Q: What does DFT (PBEsol) give for the band of the O-H stretch of hydrogen-bonded OH bonded to two Hf (the lower in wavenumber of 2 such; one mode per cell) at the reacting site before the step O-H* + O-HfCl3* → (O)2HfCl2* + HCl (earlier: HfCl4 binds at O-H and loses Cl as HCl; one surface proton had also moved) on hydroxylated monoclinic HfO$_2$(001) (bridging OH density 7.6 nm⁻²) (cell area 1.1 nm²)?
A: The average bond length for the stretching mode is 1.025 Å.

Q: What does DFT (PBEsol) give for the band of the Si-O stretch of OH bonded to Si (mixed with the motion of the slab's own bonds; one mode per cell) at the reacting site after the step O-HfCl3* + H2Se → O-HfCl2(SeH)* + HCl (earlier: HfCl4 binds at O-H and loses Cl as HCl) on (101) surface of α-cristobalite SiO$_2$ with 4.9 Q³ silanols/nm² (cell area 1.6 nm²) (remark: the product may have lower forms)?
A: The average bond length for the stretching mode is 1.625 Å.

Task: estimate the DFT (PBEsol) result for the band of the C-N stretch of NH bonded to C and two Mo (mixed with the bend of CH bonded to two C and two Mo; one mode per cell) at the reacting site after the step aniline → NHPh* + H* (aniline dissociates at a bond to H) on bare Mo(110) surface (cell area 1.1 nm²) (remark: the product may have lower forms).
Answer: average bond length for the stretching mode 1.408 Å

Q: What does r2SCAN+rVV10 give for the band of the O-H stretch of OH bonded to Al and Hf (the lower in wavenumber of 2 such; one mode per cell) at the reacting site after the step O-H* + HfCl4 → O-HfCl3* + HCl on α-Al$_2$O$_3$(1-102) (hydroxylated, terminal OH: 4.1 nm⁻², bridging OH: 4.1 nm⁻²) (cell area 1.2 nm²) (remark: the product may have lower forms)?
A: The average bond length for the stretching mode is 0.969 Å and the interatomic force constant along the bond axis, from the Cartesian Hessian is 45.8 eV/Å².

Task: estimate the r2SCAN+rVV10 result for the band of the Zr-O stretch of OH bonded to In and Zr (one mode per cell) at the reacting site before the step O-ZrCl3* + H2O → O-ZrCl2(OH)* + HCl (earlier: ZrCl4 binds at O-H and loses Cl as HCl) on InGaZnO$_4$ (amorphous, surface OH: 6.9 nm⁻²) (cell area 1.2 nm²) (remark: one small patch, and a learned potential made the glass; other bonds also changed, which the equation doesn't show).
Answer: average bond length for the stretching mode 2.013 Å and interatomic force constant along the bond axis, from the Cartesian Hessian 12.1 eV/Å²

Task: estimate the DFT (PBEsol) result for the band of the N-C stretch of CH3 bonded to N (mixed with the C-C stretch of CH3 bonded to C; the 3rd highest in wavenumber of 3 such; 3 modes per cell) at the reacting site after the step Hf(NEtMe)4 → Hf(NEtMe)3* + NEtMe* on clean Ge(100)-p(2×2) with buckled dimers (cell area 1.3 nm²) (remark: another conformer than in r2SCAN+rVV10; the product may have lower forms).
Answer: average bond length for the stretching mode 1.463 Å

Task: estimate the rev-vdW-DF2 result for the band of the symmetric Si-C stretch of CH3 bonded to Si (one mode per cell) at the reacting site after the step SiMe3(NMe2) → SiMe3* + NMe2* on bare Cu(111) surface (cell area 0.9 nm²) (remark: the product may have lower forms).
Answer: average bond length for the stretching mode 1.904 Å

Task: estimate the DFT (PBEsol) result for the band of the Si-H stretch of SiH bonded to three Si (4 modes per cell) at the reacting site after the step GeCl4(g) → GeCl3* + Cl* (at two bonded surface atoms (bare Si and bare Si)) on otherwise hydrogen-covered silicon (110) face (cell area 1.3 nm²) (remark: the product may have lower forms).
Answer: average bond length for the stretching mode 1.503 Å

Task: estimate the r2SCAN+rVV10 result for the band of the O-H stretch of OH bonded to three La (the lower in wavenumber of 2 such; one mode per cell) at the reacting site before the step O-H* + O-HfCl3* → (O)2HfCl2* + HCl (earlier: HfCl4 binds at O-H and loses Cl as HCl) on hydroxylated (0001) surface of hexagonal La$_2$O$_3$ with 10.0 OH groups per square nanometer (cell area 1.2 nm²) (remark: one of several forms of this termination).
Answer: average bond length for the stretching mode 0.964 Å and interatomic force constant along the bond axis, from the Cartesian Hessian 49.1 eV/Å²

Task: estimate the DFT (PBEsol) result for the band of the antisymmetric Hf-N stretch of NH2 bonded to Hf (mixed with the torsion of NH2 bonded to Al; wag of NH2 bonded to Al; one mode per cell) at the reacting site after the step N-H* + N-Hf(NH2)3* → (N)2Hf(NH2)2* + NH3 (earlier: HfCl4 binds at N-H and loses Cl as HCl, then NH3 replaces the grafted group's Cl with NH2, releasing HCl (three times)) on (10-10) surface of AlN with one NH$_2$ group bonded to each outermost aluminum and one hydrogen atom to each outermost nitrogen (cell area 0.9 nm²) (remark: the product may have lower forms).
Answer: average bond length for the stretching mode 2.068 Å

Q: What does rev-vdW-DF2 give for the band of the symmetric C-H stretch of CH3 bonded to Si (3 modes per cell) at the reacting site before the step Cl* + SiMe3* → SiMe3Cl (earlier: SiMe3Cl dissociates at its bond to Cl) on bare Ir(111) surface (cell area 1.0 nm²)?
A: The average bond length for the stretching mode is 1.105 Å.

Task: estimate the DFT (PBEsol) result for the band of the antisymmetric Si-C stretch of CH3 bonded to Si and W (one mode per cell) at the reacting site after the step SiMe3(NMe2) → SiMe3* + NMe2* on bare W(110) surface (cell area 1.1 nm²) (remark: the product may have lower forms).
Answer: average bond length for the stretching mode 1.918 Å

Q: What does r2SCAN+rVV10 give for the band of the Zr-O stretch of O bonded to Mo and three Zr (mixed with the Mo-O stretch of O bonded to Mo and three Zr; Zr-O stretch of O bonded to Mo and Zr; one mode per cell) at the reacting site after the step O-H* + MoO2Cl2 → O-MoO2Cl* + HCl on hydroxylated monoclinic ZrO2(-111), with 4.5 bridging OH per nm² (1.3 nm² cell) (remark: the product may have lower forms)?
A: The average bond length for the stretching mode is 2.208 Å and the interatomic force constant along the bond axis, from the Cartesian Hessian is 2.7 eV/Å².

Task: estimate the r2SCAN+rVV10 result for the band of the Si-N stretch of NH2 bonded to Hf and Si (4 modes per cell) at the reacting site after the step N-H* + HfCl4 → N-HfCl3* + HCl on NH$_2$/NH-terminated β-Si$_3$N$_4$(0001) (6.0 NH$_2$ nm⁻², 6.0 NH nm⁻²) (cell area 1.5 nm²) (remark: the product may have lower forms).
Answer: average bond length for the stretching mode 1.758 Å, interatomic force constant along the bond axis, from the Cartesian Hessian 16.5 eV/Å² and band composition (share of the assigned motion) 67 %

Q: What does rev-vdW-DF2 give for the band of the Si-B stretch of BH2 bonded to Si (one mode per cell) at the reacting site after the step BH3(g) → BH2* + H* (at the two atoms of one dimer (bare Si and bare Si)) on clean Si$_{0.5}$Ge$_{0.5}$(001) (2 × 1) (cell area 2.5 nm²) (remark: the product may have lower forms)?
A: The average bond length for the stretching mode is 1.947 Å.

Task: estimate the r2SCAN+rVV10 result for the band of the symmetric Mo-O stretch of O bonded to Mo and W (one mode per cell) at the reacting site after the step MoO2Cl2 → MoO2Cl* + Cl* on m-WO$_3$(001) surface without adsorbates (cell area 1.1 nm²) (remark: the product may have lower forms).
Answer: average bond length for the stretching mode 1.739 Å and interatomic force constant along the bond axis, from the Cartesian Hessian 38.2 eV/Å²

Q: What does rev-vdW-DF2 give for the band of the antisymmetric C-H stretch of CH3 bonded to N (the higher in wavenumber of 2 such; 2 modes per cell) at the reacting site after the step SiMe3(NMe2) → SiMe3* + NMe2* on Ga$_2$O$_3$(010) (β phase, clean surface) (cell area 1.4 nm²) (remark: the product may have lower forms)?
A: The average bond length for the stretching mode is 1.097 Å.

Q: What does DFT (PBEsol) give for the band of the C-O stretch of O bonded to C and Rh (one mode per cell) at the reacting site after the step CoCp(CO)2 → Co(C5H5)(CO)* + CO* on bare Rh(111) surface (cell area 1.0 nm²) (remark: the product may have lower forms)?
A: The average bond length for the stretching mode is 1.247 Å.